Mg2Rh4GaGe (space group P4/mmm) / r2SCAN meta-GGA / modulus of rigidity (G): 93 GPa / elastic modulus: 238 GPa
Fe7Co24Sb (space group Pm-3m) / r2SCAN meta-GGA / modulus of rigidity (G): 67 GPa / elastic modulus: 180 GPa